DFT results

crystal, symmetry, system, theory, remark, result
La2MgO4, "Cmce, #64", "Cu-for-Mg substitution (Cu_Mg), substituted fraction x = 1/4", DFT (PBEsol), -, total magnetization of the cell 1 Bohr magnetons; largest atomic spin magnetic moment 0.597 Bohr magnetons
chalcopyrite GaCuSe2, -, "Ti-for-Ga substitution (Ti_Ga), substituted fraction x = 1/8", r2SCAN+D3(BJ)-ATM, -, total magnetization of the cell 1 Bohr magnetons; largest atomic spin magnetic moment 0.861 Bohr magnetons
wolframite-type NbScO4, "P2/c, #13", "Na-for-Nb substitution (Na_Nb), substituted fraction x = 1/4", r2SCAN+D3(BJ)-ATM, -, total magnetization of the cell 4 Bohr magnetons; largest atomic spin magnetic moment 0.804 Bohr magnetons
Al2In5PAs6, "Imm2, #44", "neutral H interstitial defect (H_i), 28-atom supercell", r2SCAN meta-GGA, "doubtful: the moment doesn't fit the electron count, so bands are partly filled on this k-mesh", total magnetization of the cell 0.667 Bohr magnetons; largest atomic spin magnetic moment 0.038 Bohr magnetons
Eu2H3Cl, "P-3m1, #164", "I-for-Cl substitution (I_Cl), substituted fraction x = 1/4", LDA (VWN), -, total magnetization of the cell 55.98 Bohr magnetons; largest atomic spin magnetic moment 6.817 Bohr magnetons
Cs2NaErF6, I4/mmm, "Rb substituting for Cs, 1 in 6", r2SCAN-L, not the ground state; doubtful: a reported test of magnetic order or of stability may not show what is said of it, total magnetization of the cell 9 Bohr magnetons
Pb2STe, "R-3m, #166", "neutral Pb on the Te site (Pb_Te), 32-atom supercell", DFT (PBEsol), "doubtful: the moment doesn't fit the electron count, so bands are partly filled on this k-mesh", total magnetization of the cell 1.493 Bohr magnetons; largest atomic spin magnetic moment 0.237 Bohr magnetons
MnMg2Cl6, -, "O-for-Cl substitution (O_Cl) (next to 1 Mg and 2 Mn) in a sheet, substituted fraction x = 1/18", DFT-LDA, -, total magnetization of the cell 14 Bohr magnetons; largest atomic spin magnetic moment 4.385 Bohr magnetons